Computed values

## alpha-Ga2O3 (R-3c), Be on Ga's site
r2SCAN results
shortest Be–O bond length, q = -1: 1.64 angstrom
displacement of Be from the lattice site in charge state -1: 0.55 angstrom

## rhombohedral BaTiO3 (R3m), beryllium at the barium position
DD-RSH-CAM results
shortest Be–O bond length, q = +2: 1.53 angstrom
displacement of Be from the lattice site in charge state +2: 1.47 angstrom
shortest Be–O bond length, q = 0: 1.55 angstrom
displacement of Be from the lattice site in charge state 0: 1.56 angstrom